Relaxed structures from a DFT study of an ordered monolayer of the phosphonic acid C18H39O3P (R-PO(OH)2 → RPO3* + H2, R = octadecyl) on bare Ir(111)

They can include metastable forms, forms that only their symmetry keeps from distorting, and reference structures, such as a clean host or a free molecule. Many lattices were held, and may come from another functional. Learned potentials proposed many of the starting structures, and made any amorphous part.

A slab (18 C, 37 H, 12 Ir, 3 O and 1 P atoms), relaxed in rev-vdW-DF2 with the first 6 atoms held:
71
Lattice="-4.0664 -2.3477 0 0 -4.6954 0 0 0 54" pbc="T T F"
Ir -2.711 -3.13 1
Ir 0 -3.13 1
Ir -1.355 -0.783 1
Ir -1.355 -3.913 3.214
Ir -2.711 -1.565 3.214
Ir 0 -1.565 3.214
Ir -2.703 -4.698 5.44
Ir -4.059 -2.351 5.47
Ir -1.347 -2.35 5.47
Ir -2.704 -3.117 7.635
Ir -0.005 -3.138 7.634
Ir -1.336 -0.791 7.641
O -3.985 -5.437 9.68
O -1.422 -5.436 9.706
O -2.703 -3.216 9.683
P -2.708 -4.694 10.164
C -2.813 -4.657 11.956
H -3.802 -4.206 12.152
H -1.596 -2.889 12.188
H -2.86 -5.701 12.31
H -0.764 -4.388 12.615
C -1.733 -3.862 12.69
C -2.136 -3.666 14.151
H -3.125 -3.165 14.174
H -2.298 -4.657 14.618
H -0.982 -1.878 14.564
C -1.171 -2.867 15.021
H -0.19 -3.378 15.064
C -1.723 -2.689 16.436
H -2.701 -2.17 16.375
H -1.947 -3.688 16.858
H -0.618 -0.917 17.028
C -0.821 -1.936 17.41
H -3.904 -4.789 17.472
H -2.425 -6.047 18.735
C -1.439 -1.852 18.805
H -1.655 -2.878 19.162
H -0.395 -4.789 19.538
H -3.662 -3.971 19.921
C -0.589 -1.137 19.853
H -2.244 -5.351 21.16
C -1.253 -1.146 21.231
H -1.462 -2.196 21.517
H -0.254 -4.114 22.082
C -0.438 -0.481 22.338
H -3.505 -3.303 22.396
H -2.119 -4.788 23.645
C -1.121 -5.267 23.702
H -1.316 -1.637 23.937
H -0.155 -3.566 24.64
C -0.327 -4.641 24.847
H -3.387 -2.756 24.895
H -2.028 -4.336 26.149
C -1.022 -4.798 26.199
H -1.198 -1.18 26.392
H -0.075 -3.121 27.195
C -0.249 -4.2 27.374
H -3.311 -2.316 27.428
C -0.968 -4.389 28.71
H -1.97 -3.92 28.656
H -1.153 -0.774 28.873
H -0.031 -2.74 29.756
C -0.21 -3.822 29.909
H -3.272 -1.94 29.962
C -0.937 -4.036 31.237
H -1.937 -3.564 31.183
H -1.124 -5.117 31.377
H -4.064 -4.75 32.339
C -0.172 -3.486 32.44
H -3.252 -6.317 32.537
H -0.72 -3.652 33.381

A slab (18 C, 37 H, 12 Ir, 3 O and 1 P atoms), relaxed in rev-vdW-DF2 with the first 6 atoms held:
71
Lattice="-4.0664 -2.3477 0 0 -4.6954 0 0 0 54" pbc="T T F"
Ir -2.711 -3.13 1
Ir 0 -3.13 1
Ir -1.355 -0.783 1
Ir -1.355 -3.913 3.214
Ir -2.711 -1.565 3.214
Ir 0 -1.565 3.214
Ir -2.704 -4.7 5.44
Ir -4.059 -2.353 5.47
Ir -1.349 -2.352 5.47
Ir -2.706 -3.12 7.644
Ir -0.008 -3.141 7.634
Ir -1.339 -0.793 7.632
O -3.985 -5.442 9.682
O -1.42 -5.442 9.678
O -2.702 -3.223 9.71
P -2.702 -4.708 10.163
C -2.698 -4.82 11.954
H -0.553 -4.671 12.058
H -2.828 -5.898 12.151
H -3.599 -4.31 12.334
C -1.425 -4.318 12.635
H -1.39 -3.214 12.595
C -1.344 -4.813 14.08
H -1.403 -1.224 14.076
H -3.26 -2.369 14.282
H -2.236 -4.471 14.638
C -0.093 -4.393 14.84
H -0.04 -3.289 14.888
H -0.109 -1.382 16.191
C -0.05 -0.278 16.253
H -1.972 -2.561 16.518
H -0.956 -4.658 16.805
H -2.819 -5.835 17.137
C -2.881 -2.242 17.061
H -2.945 -3.956 18.376
C -2.884 -2.853 18.461
H -0.746 -2.8 18.803
H -3.806 -2.544 18.991
C -1.675 -2.488 19.318
H -1.613 -1.386 19.413
H -1.788 -4.22 20.606
C -1.732 -3.118 20.709
H -3.676 -5.418 21.151
H -2.677 -2.819 21.202
C -0.562 -2.761 21.623
H -0.504 -1.66 21.73
H -0.743 -4.501 22.893
C -0.686 -3.4 23.005
H -1.652 -3.099 23.454
H -2.654 -5.72 23.555
C -3.627 -5.4 23.976
H -3.561 -4.3 24.082
H -3.885 -2.438 25.244
C -3.831 -6.032 25.352
H -0.755 -3.377 25.743
H -1.767 -1.318 26.013
C -2.758 -5.679 26.378
H -2.687 -4.578 26.473
H -3.087 -2.697 27.655
C -3.032 -6.29 27.752
H -4.037 -5.973 28.094
H -0.995 -1.548 28.492
C -2.004 -1.233 28.821
H -1.954 -4.827 28.926
H -2.348 -2.959 30.069
C -2.316 -1.859 30.18
H -3.335 -6.256 30.489
H -0.291 -1.763 30.989
C -1.319 -1.483 31.274
H -1.323 -5.091 31.459
H -1.552 -1.986 32.226

A slab (18 C, 37 H, 12 Ir, 3 O and 1 P atoms), relaxed in rev-vdW-DF2 with the first 6 atoms held:
71
Lattice="-4.0664 -2.3477 0 0 -4.6954 0 0 0 54" pbc="T T F"
Ir -2.711 -3.13 1
Ir 0 -3.13 1
Ir -1.355 -0.783 1
Ir -1.355 -3.913 3.214
Ir -2.711 -1.565 3.214
Ir 0 -1.565 3.214
Ir -1.347 -2.351 5.44
Ir -2.703 -4.698 5.47
Ir -4.057 -2.351 5.47
Ir -4.048 -5.487 7.632
Ir -1.349 -5.465 7.633
Ir -2.717 -3.138 7.645
O -2.625 -3.088 9.714
O -0.063 -3.093 9.679
O -1.345 -0.869 9.677
P -1.337 -2.346 10.163
C -1.235 -2.277 11.955
H -2.423 -5.183 12.074
H -0.237 -1.842 12.14
H -1.215 -3.309 12.344
H -3.281 -1.941 12.588
C -2.304 -1.428 12.64
C -1.92 -1.133 14.09
H -0.937 -0.622 14.096
H -3.086 -4.024 14.328
H -1.762 -2.086 14.632
H -3.895 -5.486 14.905
C -2.914 -4.975 14.867
H -1.446 -4.175 16.233
C -2.434 -4.673 16.286
H -3.572 -2.857 16.566
H -2.258 -5.625 16.822
C -3.382 -3.805 17.105
H -0.298 -1.961 17.188
H -1.86 -2.997 18.407
C -2.841 -3.502 18.501
H -3.946 -6.373 18.874
H -2.634 -4.455 19.025
C -3.757 -2.648 19.371
H -0.678 -0.793 19.46
H -2.193 -1.912 20.671
C -3.181 -2.406 20.766
H -2.98 -3.381 21.25
H -0.208 -2.938 21.205
C -0.005 -3.917 21.68
H -0.99 -4.412 21.784
H -2.479 -5.55 22.956
C -3.461 -6.049 23.064
H -3.245 -2.338 23.522
H -0.473 -1.893 23.583
C -0.264 -2.889 24.021
H -1.25 -3.382 24.13
H -2.704 -4.58 25.285
C -3.69 -5.071 25.398
H -3.475 -6.073 25.819
H -0.677 -0.924 25.992
C -0.466 -1.933 26.397
H -1.452 -2.423 26.513
H -2.881 -3.66 27.649
C -3.863 -4.159 27.765
H -3.636 -5.173 28.147
H -0.844 -4.733 28.447
C -0.623 -1.062 28.808
H -1.607 -1.558 28.92
H -3.031 -2.813 30.055
C -3.998 -3.337 30.169
H -3.745 -4.361 30.5
H -1.03 -3.965 30.942
C -0.766 -4.991 31.245
H -1.709 -5.533 31.428
H -0.223 -0.236 32.201

A slab (36 C, 74 H, 28 Ir, 6 O and 2 P atoms), relaxed in rev-vdW-DF2 with the first 14 atoms held:
146
Lattice="-9.4882 -2.3477 0 0 -4.6954 0 0 0 54" pbc="T T F"
Ir -6.777 -5.478 1
Ir -4.066 -5.478 1
Ir -8.133 -3.13 1
Ir -5.422 -3.13 1
Ir -2.711 -3.13 1
Ir 0 -3.13 1
Ir -1.355 -0.783 1
Ir -8.133 -6.261 3.214
Ir -6.777 -3.913 3.214
Ir -4.066 -3.913 3.214
Ir -1.355 -3.913 3.214
Ir -5.422 -1.565 3.214
Ir -2.711 -1.565 3.214
Ir 0 -1.565 3.214
Ir -5.426 -4.695 5.444
Ir -2.708 -4.709 5.44
Ir -4.076 -2.346 5.434
Ir -1.343 -2.344 5.441
Ir -9.485 -7.042 5.452
Ir -8.131 -4.695 5.483
Ir -6.786 -2.348 5.476
Ir -6.785 -5.482 7.642
Ir -4.031 -5.492 7.632
Ir -5.406 -3.121 7.617
Ir -2.71 -3.126 7.57
Ir -8.131 -3.133 7.656
Ir -0.02 -3.12 7.651
Ir -1.388 -0.792 7.659
O -6.671 -5.431 9.702
O -4.09 -5.438 9.694
O -5.363 -3.22 9.656
O -0.058 -3.215 9.718
O -8.235 -3.075 9.72
O -1.325 -0.73 9.74
P -5.379 -4.697 10.151
P -0.033 -4.693 10.207
H -3.993 -2.856 11.682
C -5.309 -4.565 11.929
C -0.042 -4.652 12.019
H -8.245 -5.267 12.13
H -3.17 -4.343 12.153
H -6.239 -4.058 12.239
H -0.997 -4.167 12.289
C -4.08 -3.744 12.336
H -5.306 -5.571 12.378
H -7.411 -2.091 12.431
H -0.098 -1.002 12.374
C -8.348 -6.24 12.644
H -2.974 -1.516 13.52
C -4.159 -3.304 13.79
H -5.118 -2.772 13.955
H -2.05 -2.923 14.053
C -8.502 -6.013 14.159
H -7.283 -4.23 14.21
C -3.011 -2.392 14.197
H -9.461 -5.493 14.348
H -4.192 -4.186 14.456
H -6.4 -5.704 14.606
H -8.58 -2.291 14.682
C -7.364 -5.182 14.768
H -1.971 -4.809 15.419
C -3.126 -1.93 15.642
H -4.099 -1.42 15.787
H -1.027 -1.515 15.927
C -1.998 -1.004 16.076
H -6.32 -3.052 16.165
C -7.511 -4.856 16.26
H -3.154 -2.813 16.31
H -8.479 -4.345 16.43
H -5.408 -4.485 16.636
H -7.558 -5.792 16.849
C -6.376 -3.967 16.786
H -0.966 -3.448 17.342
C -2.126 -0.569 17.53
H -3.099 -4.754 17.674
H -0.029 -0.163 17.835
C -1 -4.347 17.987
H -5.325 -1.752 18.097
H -2.162 -1.464 18.181
C -6.503 -3.564 18.259
H -7.471 -3.047 18.417
H -4.397 -3.17 18.585
C -5.366 -2.654 18.738
H -6.543 -4.471 18.892
H -9.451 -4.463 19.275
C -1.131 -3.928 19.446
H -2.102 -3.416 19.594
H -8.52 -5.882 19.758
C 0 -3.019 19.914
H -4.306 -5.11 20.028
H -1.17 -4.83 20.088
C -5.48 -2.229 20.205
H -6.447 -1.712 20.363
H -3.373 -1.831 20.517
C -4.342 -1.316 20.671
H -5.516 -3.13 20.849
H -8.441 -3.145 21.21
C -0.127 -2.607 21.376
H -1.097 -2.093 21.529
H -7.514 -4.567 21.692
C -8.482 -4.05 21.847
H -3.28 -3.774 21.969
H -0.167 -3.512 22.014
C -4.458 -5.587 22.138
H -5.425 -5.069 22.295
H -2.352 -5.193 22.458
C -3.321 -4.677 22.609
H -4.496 -1.792 22.78
H -7.429 -6.526 23.149
C -8.61 -3.639 23.311
H -0.091 -0.776 23.462
H -6.508 -3.255 23.64
C -7.476 -2.735 23.787
H -8.653 -4.544 23.947
H -2.259 -2.45 23.927
C -3.444 -4.259 24.076
H -4.41 -3.738 24.228
H -1.34 -3.876 24.411
C -2.307 -3.357 24.56
H -3.491 -5.164 24.713
H -6.425 -5.214 25.105
C -7.615 -2.322 25.251
H -8.583 -6.498 25.39
H -5.516 -1.945 25.608
C -6.484 -6.118 25.743
H -7.669 -3.227 25.885
H -1.24 -1.151 25.899
C -2.441 -2.951 26.029
H -3.405 -2.425 26.176
H -0.339 -2.585 26.393
C -1.304 -2.06 26.529
H -2.498 -3.86 26.657
H -5.405 -3.902 27.073
C -6.637 -5.699 27.205
H -7.601 -5.172 27.327
H -4.532 -5.342 27.636
C -5.496 -4.809 27.693
H -6.705 -1.907 27.84
H -0.185 -4.575 27.87
C -1.454 -1.651 27.996
H -2.409 -1.11 28.125
H -8.834 -3.675 28.463
C -0.302 -0.78 28.496
H -1.534 -2.559 28.622
H -5.641 -4.492 28.738
H -0.46 -0.45 29.535

A slab (36 C, 74 H, 28 Ir, 6 O and 2 P atoms), relaxed in rev-vdW-DF2 with the first 14 atoms held:
146
Lattice="-9.4882 -2.3477 0 0 -4.6954 0 0 0 54" pbc="T T F"
Ir -6.777 -5.478 1
Ir -4.066 -5.478 1
Ir -8.133 -3.13 1
Ir -5.422 -3.13 1
Ir -2.711 -3.13 1
Ir 0 -3.13 1
Ir -1.355 -0.783 1
Ir -8.133 -6.261 3.214
Ir -6.777 -3.913 3.214
Ir -4.066 -3.913 3.214
Ir -1.355 -3.913 3.214
Ir -5.422 -1.565 3.214
Ir -2.711 -1.565 3.214
Ir 0 -1.565 3.214
Ir -5.425 -4.707 5.44
Ir -2.707 -4.695 5.443
Ir -6.789 -2.343 5.441
Ir -4.057 -2.345 5.433
Ir -8.136 -4.693 5.452
Ir -0.002 -4.694 5.481
Ir -1.347 -2.347 5.476
Ir -4.103 -5.49 7.633
Ir -8.115 -3.119 7.648
Ir -5.423 -3.125 7.569
Ir -2.729 -3.12 7.618
Ir -1.35 -0.786 7.642
Ir -6.746 -5.488 7.657
Ir -0.004 -3.13 7.656
O -9.387 -5.42 9.72
O -6.809 -5.424 9.735
O -4.042 -5.435 9.697
O -8.074 -3.213 9.713
O -2.771 -3.217 9.657
O -1.463 -0.733 9.701
P -8.1 -4.691 10.204
P -2.753 -4.694 10.153
H -4.112 -2.836 11.694
C -2.811 -4.557 11.932
C -8.083 -4.647 12.015
H -9.344 -2.899 12.139
H -4.944 -4.311 12.185
H -1.871 -4.061 12.231
H -7.121 -4.173 12.278
H -8.035 -5.692 12.37
C -4.025 -3.721 12.352
H -0.709 -2.061 12.436
H -2.82 -0.867 12.385
C -9.252 -3.875 12.648
H -5.094 -1.474 13.553
C -3.924 -3.275 13.803
H -2.959 -2.751 13.955
H -6.029 -2.875 14.082
H -0.797 -4.208 14.223
C -9.087 -3.658 14.163
C -5.061 -2.355 14.224
H -8.119 -3.154 14.351
H -3.89 -4.156 14.473
H -1.694 -0.977 14.625
H -9.023 -4.636 14.68
C -0.723 -0.467 14.78
H -6.071 -4.769 15.472
C -4.933 -1.903 15.672
H -3.955 -1.401 15.814
H -7.027 -6.167 15.969
C -6.051 -5.666 16.119
H -1.736 -3.025 16.194
H -4.907 -2.79 16.334
C -0.56 -0.145 16.272
H -9.075 -6.685 16.435
H -2.658 -4.453 16.66
C -1.685 -3.944 16.81
H -0.515 -1.083 16.858
H -7.057 -3.414 17.407
C -5.916 -5.244 17.578
H -4.938 -4.745 17.725
H -8.01 -4.82 17.884
C -7.034 -4.321 18.043
H -2.704 -1.723 18.135
H -5.888 -6.145 18.221
C -1.55 -3.551 18.285
H -0.576 -3.046 18.445
H -3.651 -3.132 18.612
C -2.676 -2.63 18.77
H -1.52 -4.461 18.914
H -8.055 -2.094 19.34
C -6.902 -3.916 19.507
H -5.927 -3.414 19.662
H -8.999 -3.506 19.818
C -8.026 -3 19.977
H -3.716 -5.085 20.071
H -6.873 -4.823 20.141
C -2.559 -2.215 20.241
H -1.587 -1.71 20.404
H -4.663 -1.798 20.551
C -3.689 -1.293 20.71
H -2.534 -3.119 20.879
H -9.051 -5.465 21.266
C -7.9 -2.592 21.441
H -6.924 -2.092 21.598
H -0.509 -4.526 21.748
C -9.024 -6.368 21.906
H -4.731 -3.747 22.008
H -7.874 -3.498 22.077
C -3.574 -5.571 22.179
H -2.602 -5.065 22.341
H -5.677 -5.155 22.491
C -4.703 -4.651 22.647
H -3.548 -1.78 22.818
H -0.565 -1.786 23.198
C -8.897 -5.955 23.369
H -7.923 -5.451 23.524
H -1.508 -3.195 23.684
C -0.534 -2.689 23.838
H -5.742 -2.41 23.95
H -8.868 -6.859 24.007
C -4.581 -4.233 24.115
H -3.609 -3.726 24.272
H -6.682 -3.82 24.44
C -5.708 -3.314 24.589
H -4.551 -5.137 24.753
H -1.58 -0.467 25.141
C -0.4 -2.276 25.301
H -8.917 -4.112 25.447
H -2.499 -1.885 25.646
C -1.529 -1.368 25.784
H -6.751 -5.779 25.909
H -0.357 -3.181 25.937
C -5.575 -2.898 26.055
H -4.606 -2.383 26.202
H -7.675 -2.502 26.4
C -6.704 -1.99 26.543
H -5.531 -3.802 26.691
H -2.598 -3.833 27.082
C -1.381 -0.941 27.244
H -0.413 -0.422 27.369
H -3.485 -5.256 27.664
C -2.517 -4.731 27.716
H -7.808 -4.486 27.881
H -1.326 -1.839 27.886
C -6.562 -6.274 28.01
H -5.604 -5.739 28.145
H -8.674 -5.931 28.443
C -7.712 -5.395 28.499
H -6.492 -2.485 28.638
H -2.373 -4.399 28.756
H -7.568 -5.078 29.544

A slab (36 C, 74 H, 28 Ir, 6 O and 2 P atoms), relaxed in rev-vdW-DF2 with the first 14 atoms held:
146
Lattice="-9.4882 -2.3477 0 0 -4.6954 0 0 0 54" pbc="T T F"
Ir -6.777 -5.478 1
Ir -4.066 -5.478 1
Ir -8.133 -3.13 1
Ir -5.422 -3.13 1
Ir -2.711 -3.13 1
Ir 0 -3.13 1
Ir -1.355 -0.783 1
Ir -8.133 -6.261 3.214
Ir -6.777 -3.913 3.214
Ir -4.066 -3.913 3.214
Ir -1.355 -3.913 3.214
Ir -5.422 -1.565 3.214
Ir -2.711 -1.565 3.214
Ir 0 -1.565 3.214
Ir -2.712 -4.704 5.422
Ir -4.076 -2.349 5.432
Ir -1.346 -2.349 5.43
Ir -8.125 -4.699 5.477
Ir -5.427 -4.696 5.466
Ir -6.784 -2.352 5.478
Ir -9.483 -2.349 5.464
Ir -4.04 -5.471 7.622
Ir -5.405 -3.134 7.641
Ir -2.711 -3.139 7.564
Ir -0.02 -3.131 7.635
Ir -1.387 -0.775 7.623
Ir -6.775 -5.481 7.664
Ir -8.138 -3.133 7.659
O -6.647 -5.542 9.74
O -4.069 -5.52 9.672
O -8.266 -3.182 9.727
O -5.333 -3.048 9.71
O -0.084 -3.039 9.691
O -1.358 -0.827 9.681
P -5.342 -1.566 10.184
P -0.078 -1.558 10.18
H -1.911 -4.992 11.944
C -5.116 -1.561 11.969
C -0.196 -1.647 11.977
H -0.549 -2.678 12.145
H -4.06 -1.865 12.066
H -6.585 -3.164 12.204
H -5.163 -5.199 12.28
H -8.664 -3.939 12.386
C -1.157 -0.659 12.666
C -6.028 -2.45 12.837
H -0.592 -4.471 13.01
H -7.762 -5.873 13.057
H -5.389 -3.059 13.503
H -2.429 -2.191 13.493
C -6.99 -6.329 13.704
C -1.853 -1.317 13.858
H -3.498 -4.605 13.95
H -6.432 -5.486 14.157
H -8.245 -3.266 14.415
H -1.093 -1.732 14.548
C -2.781 -5.087 14.644
C -7.649 -2.431 14.829
H -9.313 -5.775 15.109
H -2.191 -4.265 15.092
H -4.165 -1.929 15.283
H -6.858 -2.905 15.445
C -8.532 -6.26 15.727
C -3.545 -1.132 15.742
H -5.171 -4.414 15.965
H -7.925 -5.435 16.149
H -2.819 -1.658 16.395
H -0.326 -0.809 16.446
C -4.431 -4.932 16.607
C -9.202 -2.335 16.865
H -3.814 -4.132 17.062
H -1.341 -3.281 17.132
H -5.789 -1.795 17.251
H -8.425 -2.825 17.484
C -5.161 -5.701 17.708
C -0.589 -3.803 17.758
H -6.781 -4.294 17.99
H -9.459 -5.353 18.213
H -4.416 -1.539 18.331
H -1.933 -0.679 18.398
C -6.028 -4.822 18.609
C -1.309 -4.583 18.857
H -5.403 -4.03 19.064
H -2.923 -3.168 19.135
H -7.368 -6.396 19.254
H -0.562 -0.419 19.479
C -6.741 -5.606 19.711
C -2.181 -3.708 19.757
H -8.357 -4.197 20.011
H -1.555 -2.924 20.227
H -5.987 -6.139 20.324
H -3.541 -5.276 20.373
C -7.607 -4.736 20.623
C -2.91 -4.497 20.844
H -6.98 -3.951 21.089
H -4.517 -3.078 21.145
H -8.95 -6.315 21.246
H -2.167 -5.044 21.458
C -8.323 -5.532 21.715
C -3.772 -3.626 21.757
H -0.454 -1.781 22.03
H -3.14 -2.849 22.229
H -7.572 -6.074 22.323
H -5.127 -5.2 22.372
C -9.19 -4.672 22.636
C -4.496 -4.421 22.843
H -8.563 -3.891 23.109
H -1.037 -3.916 23.245
H -6.108 -3.01 23.154
H -3.75 -4.968 23.452
C -0.415 -3.133 23.72
C -5.357 -3.555 23.761
H -2.044 -1.745 24.05
H -4.725 -2.774 24.228
H -9.148 -6.024 24.324
H -6.7 -5.134 24.389
C -1.286 -2.288 24.65
C -6.07 -4.351 24.854
H -0.665 -1.506 25.128
H -2.612 -3.892 25.245
H -7.705 -2.971 25.173
H -5.316 -4.893 25.458
C -1.989 -3.113 25.728
C -6.93 -3.486 25.776
H -3.625 -1.742 26.09
H -6.307 -2.684 26.214
H -1.229 -3.662 26.318
H -8.206 -5.098 26.456
C -2.859 -2.287 26.676
C -7.605 -4.278 26.895
H -9.267 -2.928 27.174
H -2.241 -1.508 27.162
H -4.175 -3.901 27.256
H -6.829 -4.77 27.514
C -3.551 -3.131 27.747
C -8.498 -3.424 27.796
H -7.897 -2.61 28.241
H -5.195 -1.755 28.155
H -2.786 -3.686 28.322
H -0.307 -2.691 28.484
C -4.411 -2.305 28.703
C -9.176 -4.229 28.905
H -3.802 -1.561 29.243
H -4.911 -2.939 29.452
H -0.34 -1.248 29.527
H -8.429 -4.694 29.569

A slab (18 C, 37 H, 16 Ir, 3 O and 1 P atoms), relaxed in rev-vdW-DF2 with the first 8 atoms held:
75
Lattice="-5.4218 0 0 0 -4.6954 0 0 0 54" pbc="T T F"
Ir -2.711 -3.13 1
Ir 0 -3.13 1
Ir -4.066 -0.783 1
Ir -1.355 -0.783 1
Ir -4.066 -3.913 3.214
Ir -1.355 -3.913 3.214
Ir -2.711 -1.565 3.214
Ir 0 -1.565 3.214
Ir -4.075 -2.341 5.446
Ir -1.349 -2.34 5.447
Ir -2.713 -0.011 5.449
Ir -0.002 -4.69 5.452
Ir -2.714 -3.127 7.577
Ir -0.002 -3.119 7.628
Ir -4.046 -0.792 7.65
Ir -1.383 -0.792 7.651
O -0.01 -3.211 9.692
O -4.138 -0.723 9.716
O -1.308 -0.717 9.728
P -0.009 -4.69 10.186
H -3.728 -3.191 11.768
C -5.383 -4.587 11.98
H -0.81 -3.939 12.263
H -0.148 -0.893 12.403
H -3.268 -0.075 12.412
C -4.048 -3.99 12.463
H -2.36 -2.21 13.598
C -4.137 -3.406 13.874
H -4.881 -2.586 13.88
C -2.792 -2.875 14.373
H -2.083 -3.72 14.48
H -4.523 -4.166 14.581
H -1.023 -1.034 15.395
H -3.549 -1.24 15.571
C -2.875 -2.11 15.693
C -1.511 -1.632 16.191
H -0.853 -2.507 16.356
H -3.347 -2.749 16.467
H -5.113 -4.477 17.173
H -2.215 -4.604 17.298
C -1.579 -0.798 17.471
C -0.205 -0.351 17.974
H -4.996 -1.242 18.161
H -2.088 -1.381 18.265
H -3.789 -3.193 18.944
H -0.89 -3.295 19.048
C -0.266 -4.19 19.239
C -4.312 -3.754 19.745
H -3.69 -4.65 19.939
H -0.789 -0.058 20.038
H -2.469 -1.902 20.716
H -4.992 -1.995 20.811
C -4.372 -2.892 21.007
C -2.997 -2.459 21.516
H -2.379 -3.356 21.715
H -4.899 -3.451 21.806
H -1.159 -0.598 22.492
H -3.681 -0.698 22.577
C -3.061 -1.594 22.775
C -1.688 -1.159 23.289
H -1.067 -2.054 23.487
H -3.59 -2.152 23.574
H -5.292 -3.969 24.28
H -2.385 -4.104 24.356
C -1.758 -0.3 24.551
C -0.389 -4.551 25.068
H -5.179 -0.746 25.248
H -2.282 -0.865 25.347
H -3.975 -2.687 26.099
H -1.093 -2.825 26.164
C -0.463 -3.716 26.347
C -4.512 -3.282 26.858
H -0.984 -4.299 27.129
H -3.882 -4.156 27.094
H -4.592 -2.667 27.769

A slab (18 C, 37 H, 16 Ir, 3 O and 1 P atoms), relaxed in rev-vdW-DF2 with the first 8 atoms held:
75
Lattice="2.7109 4.6954 0 -2.7109 4.6954 0 0 0 54" pbc="T T F"
Ir 0 1.565 1
Ir -1.355 3.913 1
Ir 1.355 3.913 1
Ir 0 6.261 1
Ir 0 3.13 3.214
Ir -1.355 5.478 3.214
Ir 1.356 5.478 3.214
Ir 0 7.826 3.214
Ir -1.351 2.349 5.442
Ir 1.353 2.35 5.441
Ir -0.001 4.691 5.443
Ir -2.71 4.694 5.457
Ir 0.001 1.56 7.639
Ir 1.36 3.92 7.647
Ir -0.001 6.262 7.59
Ir -1.364 3.916 7.656
O 0.018 1.642 9.697
O -1.293 3.853 9.745
O 1.273 3.887 9.719
P 0.003 3.121 10.194
H -0.808 6.552 11.724
C 0.068 2.996 11.985
H -0.695 2.244 12.249
H -0.242 3.954 12.434
C 1.462 2.55 12.465
H -0.576 8.122 12.495
H 0.653 5.653 13.588
H -1.916 5.629 13.723
C -1.304 6.548 13.825
C 0.073 6.178 14.374
H 0.875 2.489 14.559
H 0.643 7.101 14.6
H -0.536 4.36 15.368
H 2.002 4.476 15.374
C 0.013 5.291 15.617
C 1.388 4.93 16.176
H -0.587 5.791 16.402
H 1.92 5.856 16.472
H 0.808 3.045 17.06
H 0.622 7.89 17.132
C 1.327 3.975 17.367
C -0.01 8.317 17.935
H 0.701 4.417 18.165
H -2.209 4.551 18.257
H -0.573 6.408 18.781
H -0.766 1.886 18.887
C -0.07 7.34 19.108
C 1.302 6.996 19.687
H -0.711 7.761 19.906
H -0.91 3.232 20.021
H 0.741 5.079 20.516
H -2.164 5.259 20.641
C 1.238 6.01 20.852
C -0.103 0.973 21.438
H 0.591 6.423 21.65
H 0.391 1.905 21.779
H 2.042 3.749 22.258
H -0.865 3.917 22.391
C 2.54 4.678 22.599
C -1.514 4.33 23.187
H 1.891 5.088 23.397
H -1.016 5.26 23.528
H 0.624 7.108 24.009
H 0.424 2.566 24.155
C -1.588 3.342 24.351
C -0.224 2.992 24.945
H 0.473 8.452 25.144
H 0.28 3.92 25.279
H 1.909 5.781 25.785
H -0.981 5.935 25.951
C -0.303 2.016 26.119
C -1.645 6.379 26.711
H -0.955 2.443 26.904
H -1.148 7.287 27.09
H -1.723 5.665 27.546

A slab (18 C, 37 H, 16 Ir, 3 O and 1 P atoms), relaxed in rev-vdW-DF2 with the first 8 atoms held:
75
Lattice="2.7109 4.6954 0 -2.7109 4.6954 0 0 0 54" pbc="T T F"
Ir 0 1.565 1
Ir -1.355 3.913 1
Ir 1.355 3.913 1
Ir 0 6.261 1
Ir 0 3.13 3.214
Ir -1.355 5.478 3.214
Ir 1.356 5.478 3.214
Ir 0 7.826 3.214
Ir -1.354 2.348 5.449
Ir -2.704 4.703 5.445
Ir -0.007 4.699 5.442
Ir -1.353 7.034 5.446
Ir -1.358 3.926 7.642
Ir 1.355 3.914 7.581
Ir 0.013 1.562 7.664
Ir -0.01 6.251 7.652
O -1.396 3.837 9.698
O 0.086 6.279 9.719
O -0.06 1.645 9.752
P -1.365 2.363 10.203
H -1.09 4.582 11.909
C 1.242 7.144 12.003
H 0.158 7.068 12.205
H 1.71 6.24 12.429
C -0.916 3.75 12.613
H 0.181 3.671 12.738
H -1.309 6.204 13.748
H 0.024 8.77 13.794
C -1.589 4.073 13.95
C -1.18 5.427 14.528
H -1.392 3.272 14.688
H -0.1 5.422 14.776
H -0.358 1.137 15.493
H 1.025 3.259 15.526
C -1.993 5.826 15.761
C 1.1 2.498 16.327
H -1.884 5.054 16.547
H -0.546 7.182 16.633
H -0.829 2.945 17.196
H 0.577 5.051 17.279
C 0.234 2.926 17.511
C 0.615 4.291 18.084
H 0.294 2.162 18.311
H 1.671 4.264 18.419
H -1.329 4.762 18.908
H 0.076 6.859 19.02
C -0.273 4.733 19.245
C 0.112 6.095 19.822
H -0.238 3.973 20.048
H 1.167 6.064 20.159
H 0.88 1.877 20.648
H -0.415 8.659 20.776
C -0.776 6.535 20.986
C -0.385 7.89 21.573
H -0.745 5.767 21.783
H 0.669 7.851 21.913
H 0.382 3.669 22.395
H 1.791 5.759 22.536
C 1.435 3.632 22.736
C 1.824 4.986 23.328
H 1.464 2.862 23.531
H -2.544 4.948 23.668
H -0.12 5.45 24.159
H -1.445 2.851 24.315
C 0.935 5.413 24.496
C 1.321 6.764 25.097
H 0.969 4.639 25.286
H -0.329 2.037 25.416
H -0.606 7.211 25.97
H -1.913 4.627 26.14
C 0.454 7.172 26.288
C -1.851 3.821 26.89
H 0.509 6.384 27.062
H -0.811 3.791 27.255
H 0.215 8.796 27.738
